Crystal; Case; Functional; Remark; Result
Si(100)-(2×1) with two H atoms per dimer, one at each end; "O atom (in C2H5O; bonded to C, and to Si of the surface) of reacted MeCHO (turned into C2H5O (with H from the slab, on Si)), surface coverage 0.85 nm⁻²"; r2SCAN+rVV10; other products may be lower; "bond distance R(O–C) 1.43 Å; O(adsorbate)-Si(surface) bond distance 1.65 Å; vertical offset Δz from the highest non-H atom of the pre-adsorption surface 1.6 Å"
4H-SiC; P_{Si}–O_{i}, 4H structure, charge state +1, defect point group C1; RPBE at r2SCAN's lattice; the defect has a further local mode, which wasn't calculated; "O–C bond length at the defect 1.401 Å; ⟨d(P–C)⟩ over 4 C neighbors of the defect P 1.805 Å"
amorphous HfO2 with 6.7 OH per nm²; O atom (bonded to C and Si, and to Hf of the surface) of intact adsorbed SiMe3(OEt), coverage 0.84 per nm²; r2SCAN+rVV10; one small patch, and a learned potential made the glass; "bond distance R(O–C) 1.45 Å; bond distance R(O–Si) 1.70 Å; O(adsorbate)-Hf(surface) bond distance 2.42 Å; vertical offset Δz from the highest non-H atom of the pre-adsorption surface -1.2 Å"
bare NiAl(110); O atom (bonded to C, and to Al of the surface) of intact adsorbed acetic acid, coverage 1.08 per nm²; r2SCAN+rVV10; at best metastable, as a reacted form is lower; "bond distance R(O–C) 1.24 Å; O(adsorbate)-Al(surface) bond distance 1.93 Å; vertical offset Δz from the highest non-H atom of the pre-adsorption surface 2.1 Å"
(111) surface of iridium with 25% of its fcc hollows occupied by oxygen in a 2×2 superstructure; O atom (bonded to C, and to Ir of the surface) of intact adsorbed Mo(CO)6, surface coverage 0.98 nm⁻²; r2SCAN+rVV10; "partly dissociated, with a bond stretched by over 18%; at best metastable, as a reacted form is lower; a bond of the surface opens"; "bond distance R(O–C) 1.21 Å; O(adsorbate)-Ir(surface) bond distance 2.31 Å; vertical offset Δz from the highest non-H atom of the pre-adsorption surface 1.1 Å"
β-Si3N4; C_{N}–O_{i}, Cs geometry, charge q = 0; HSE06 at r2SCAN's lattice; -; O–C bond length at the defect 1.364 Å
clean Rh(111); "O atom (in C5O5W; bonded to C and W) of the adsorbed product of the step W(CO)5* → W(CO)4* + CO* (earlier: W(CO)6 dissociates at its bond to CO), surface coverage 1.01 nm⁻²"; r2SCAN+rVV10; the product may have lower forms; "bond distance R(O–C) 1.24 Å; bond distance R(O–W) 2.32 Å; vertical offset Δz from the highest non-H atom of the pre-adsorption surface 2.6 Å"
amorphous SiO2 with 4.1 OH groups/nm²; "O atom (in a molecule with no bond to the surface; bonded to C; one of 6 alike) of intact adsorbed Mo(CO)6, surface coverage 0.69 nm⁻²"; r2SCAN+rVV10; "one small patch, and a learned potential made the glass; the surface is metastable, as it has a lower form"; "bond distance R(O–C) 1.14 Å; vertical offset Δz from the highest non-H atom of the pre-adsorption surface 3.6 Å"
bare RuAl(110); "O atom (in C6H15O3Si; bonded to C and Si) of reacted Si(OEt)4 (split into C6H15O3Si (on Al and Ru) and C2H5O (on Al and Ru)), coverage 1.00 per nm²"; r2SCAN+rVV10; other products may be lower; "bond distance R(O–C) 1.43 Å; bond distance R(O–Si) 1.66 Å; vertical offset Δz from the highest non-H atom of the pre-adsorption surface 3.5 Å"
bare TiN(100) surface; O atom (bonded to C) of intact adsorbed CO, surface coverage 0.86 nm⁻²; r2SCAN+rVV10; -; "bond distance R(O–C) 1.14 Å; vertical offset Δz from the highest non-H atom of the pre-adsorption surface 3.2 Å"
clean Ta(110); "O atom (in C2H3O; bonded to C, and to 3 Ta of the surface) of reacted acetic acid (split into C2H3O (on Ta) and OH (on Ta)), surface coverage 0.81 nm⁻²"; r2SCAN+rVV10; other products may be lower; "bond distance R(O–C) 1.47 Å; smallest r(O–Ta) to a substrate atom 2.14 Å; largest O(adsorbate)–Ta(surface) bond distance 2.31 Å; vertical offset Δz from the highest non-H atom of the pre-adsorption surface 1.3 Å"
clean Cu(111); "O atom (in C3H9GeO3; bonded to C and Ge, and to Cu of the surface; one of 2 alike) of reacted Ge(OMe)4 (split into C3H9GeO3 (on Cu) and CH3O (on Cu)), surface coverage 1.14 nm⁻²"; r2SCAN+rVV10; other products may be lower; "bond distance R(O–C) 1.42 Å; bond distance R(O–Ge) 1.85 Å; O(adsorbate)-Cu(surface) bond distance 2.14 Å; vertical offset Δz from the highest non-H atom of the pre-adsorption surface 2.2 Å"